Simulation summary

The O$_\text{N}$-Si$_\text{B}$ complex in hexagonal BN (at the measured lattice, charge -1, spin 1/2, about C1 symmetry, nucleus: B with 3 N at 1.42 to 1.46 Å, 2.58 Å from the atom with the most spin) was studied in r2SCAN on HSE06 geometries (remark: this charge is never the stable one), where its nuclear quadrupole coupling constant of ¹¹B equals 3.73 MHz and its integrated spin magnetization in the atom's Voronoi volume equals 0.008 electrons.